Simulation summary

r²SCAN gives copper thiophosphate (Cu3PS4) [I-42m, no. 121] an electron density of states mass of 1.1 m_e, an effective density of conduction states at 300 K of 2.9e+19 per cm³, a distance to the next conduction band of 1.06 eV, a hole mass of 0.84 m_e, a hole density of states mass of 2.0 m_e and an effective density of valence states at 300 K of 7.2e+19 per cm³.
r²SCAN gives LaCrO4F [C2/m, no. 12] an electron density of states mass of 2.2 m_e, an effective density of conduction states at 300 K of 8.4e+19 per cm³, a distance to the next conduction band of 0.13 eV, a hole mass of 7.0 m_e, a hole density of states mass of 7.8 m_e and an effective density of valence states at 300 K of 5.5e+20 per cm³.
r²SCAN+U+rVV10 predicts that Rb6Mn3Cl14 [P3] has an electron density of states mass of 15 m_e, an effective density of conduction states at 300 K of 1.5e+21 per cm³, a distance to the next conduction band of its spin of 0.00 eV, a distance to the conduction bottom of the other spin of 1.79 eV, a hole mass of 11 m_e and a hole density of states mass of 4.1 m_e.
r²SCAN predicts that K3NaPt2O6 [C2/m, no. 12] has an electron density of states mass of 6.0 m_e, an effective density of conduction states at 300 K of 3.6e+20 per cm³, a distance to the next conduction band of 0.20 eV, a hole mass of 1.9 m_e, a hole density of states mass of 3.7 m_e and an effective density of valence states at 300 K of 1.8e+20 per cm³.
r²SCAN+rVV10 gives C8H17ClF2N3O2P [P-1, no. 2] an electron density of states mass of 13 m_e, an effective density of conduction states at 300 K of 1.1e+21 per cm³, a distance to the next conduction band of 0.00 eV, a hole mass of 40 m_e, a hole density of states mass of 17 m_e and an effective density of valence states at 300 K of 1.7e+21 per cm³.
r²SCAN predicts that Tb5O4(SeO3)2Cl3 [C2/m, no. 12] has an electron density of states mass of 3.4 m_e, an effective density of conduction states at 300 K of 1.6e+20 per cm³, a distance to the next conduction band of 0.25 eV, a hole mass of 2.0 m_e, a hole density of states mass of 7.8 m_e and an effective density of valence states at 300 K of 5.4e+20 per cm³.
r²SCAN predicts that SrZnZr2N4 [Cmcm, no. 63] has an electron density of states mass of 0.69 m_e, an effective density of conduction states at 300 K of 1.4e+19 per cm³, a distance to the next conduction band of 0.19 eV, a hole mass of 1.4 m_e, a hole density of states mass of 1.7 m_e and an effective density of valence states at 300 K of 5.6e+19 per cm³.
r²SCAN+rVV10 gives C6H2Cl4 [P2_1/c, no. 14] an electron density of states mass of 3.0 m_e, an effective density of conduction states at 300 K of 1.3e+20 per cm³, a distance to the next conduction band of 0.02 eV, a hole mass of 4.9 m_e, a hole density of states mass of 8.7 m_e and an effective density of valence states at 300 K of 6.4e+20 per cm³.
r²SCAN predicts that BeSeO3·H2O [P212121] has an electron density of states mass of 3.1 m_e, an effective density of conduction states at 300 K of 1.4e+20 per cm³, a distance to the next conduction band of 0.00 eV, a hole mass of 5.2 m_e, a hole density of states mass of 4.8 m_e and an effective density of valence states at 300 K of 2.6e+20 per cm³.
r²SCAN+U gives VSb(PO4)2 [P21/m] an electron density of states mass of 6.0 m_e, an effective density of conduction states at 300 K of 3.7e+20 per cm³, a distance to the next conduction band of its spin of 1.02 eV, a hole mass of 41 m_e, a hole density of states mass of 14 m_e and an effective density of valence states at 300 K of 1.4e+21 per cm³.
r²SCAN+U+rVV10 gives TlCaMnCl5 [C2/c, no. 15] an electron density of states mass of 3.2 m_e, an effective density of conduction states at 300 K of 1.4e+20 per cm³, a distance to the next conduction band of its spin of 0.17 eV, a hole mass of 5.7 m_e, a hole density of states mass of 7.4 m_e and an effective density of valence states at 300 K of 5e+20 per cm³.
r²SCAN+rVV10 predicts that TbH2Br [R-3m] has an electron density of states mass of 2.6 m_e, an effective density of conduction states at 300 K of 1.1e+20 per cm³, a distance to the next conduction band of 0.39 eV, a hole mass of 0.27 m_e, a hole density of states mass of 0.66 m_e and an effective density of valence states at 300 K of 1.3e+19 per cm³.
r²SCAN+U predicts that strontium nickel niobate (Sr3NiNb2O9) [P-3m1, no. 164] has an electron density of states mass of 1.1 m_e, an effective density of conduction states at 300 K of 3.1e+19 per cm³, a distance to the next conduction band of its spin of 0.12 eV, a hole mass of 1.2 m_e, a hole density of states mass of 2.9 m_e and an effective density of valence states at 300 K of 1.2e+20 per cm³.
r²SCAN+rVV10 predicts that CsAt2 [I4/mmm] has an electron density of states mass of 0.74 m_e, an effective density of conduction states at 300 K of 1.6e+19 per cm³, a distance to the next conduction band of 1.81 eV, a hole mass of 0.84 m_e, a hole density of states mass of 4.1 m_e and an effective density of valence states at 300 K of 2.1e+20 per cm³.
r²SCAN+U predicts that Ni2FePaO6 [R3, no. 146] has an electron density of states mass of 21 m_e, an effective density of conduction states at 300 K of 2.4e+21 per cm³, a distance to the next conduction band of its spin of 0.00 eV, a distance to the conduction bottom of the other spin of 0.54 eV, a hole mass of 1.9 m_e and a hole density of states mass of 2.6 m_e.
r²SCAN+rVV10 predicts that C2H5CuINS [P31c, no. 159] has an electron density of states mass of 1.1 m_e, an effective density of conduction states at 300 K of 2.9e+19 per cm³, a distance to the next conduction band of 0.53 eV, a hole mass of 1.9 m_e, a hole density of states mass of 3.9 m_e and an effective density of valence states at 300 K of 1.9e+20 per cm³.
r²SCAN+rVV10 predicts that NaAlPo2 [I4/mcm, no. 140] has an electron density of states mass of 0.27 m_e, an effective density of conduction states at 300 K of 3.5e+18 per cm³, a distance to the next conduction band of 1.51 eV, a hole mass of 0.50 m_e, a hole density of states mass of 1.6 m_e and an effective density of valence states at 300 K of 5.2e+19 per cm³.
r²SCAN+rVV10 gives HgUBr3 [R-3, no. 148] an electron density of states mass of 11 m_e, an effective density of conduction states at 300 K of 8.7e+20 per cm³, a distance to the next conduction band of its spin of 0.00 eV, a distance to the conduction bottom of the other spin of 0.60 eV, a hole mass of 31 m_e and a hole density of states mass of 21 m_e.
r²SCAN+rVV10 gives NaAgSnBr4 [Imma] an electron density of states mass of 1.1 m_e, an effective density of conduction states at 300 K of 3e+19 per cm³, a distance to the next conduction band of 0.13 eV, a hole mass of 2.1 m_e, a hole density of states mass of 5.2 m_e and an effective density of valence states at 300 K of 2.9e+20 per cm³.
r²SCAN+rVV10 predicts that Tl2AgI3 [R-3, no. 148] has an electron density of states mass of 0.52 m_e, an effective density of conduction states at 300 K of 9.5e+18 per cm³, a distance to the next conduction band of 0.47 eV, a hole mass of 1.3 m_e, a hole density of states mass of 4.0 m_e and an effective density of valence states at 300 K of 2e+20 per cm³.
r²SCAN+U+rVV10 predicts that CsTlMoBr6 [P-31c] has an electron density of states mass of 2.9 m_e, an effective density of conduction states at 300 K of 1.2e+20 per cm³, a distance to the next conduction band of its spin of 0.00 eV, a distance to the conduction bottom of the other spin of 2.74 eV, a hole mass of 12 m_e and a hole density of states mass of 11 m_e.
r²SCAN+rVV10 predicts that Rb2HgPaCl6 [R3] has an electron density of states mass of 14 m_e, an effective density of conduction states at 300 K of 1.4e+21 per cm³, a distance to the next conduction band of its spin of 0.00 eV, a distance to the conduction bottom of the other spin of 0.37 eV, a hole density of states mass of 20 m_e and an effective density of valence states at 300 K of 2.2e+21 per cm³.
r²SCAN+U predicts that K4Na2Fe(HF2)3F6 [P2, no. 3] has an electron density of states mass of 21 m_e, an effective density of conduction states at 300 K of 2.4e+21 per cm³, a distance to the next conduction band of its spin of 0.00 eV, a distance to the conduction bottom of the other spin of 2.93 eV, a hole mass of 9.7 m_e and a hole density of states mass of 6.6 m_e.
r²SCAN predicts that K2PbHgF6 [P4mm, no. 99] has an electron density of states mass of 1.2 m_e, an effective density of conduction states at 300 K of 3.2e+19 per cm³, a distance to the next conduction band of 3.11 eV, a hole mass of 0.94 m_e, a hole density of states mass of 1.0 m_e and an effective density of valence states at 300 K of 2.5e+19 per cm³.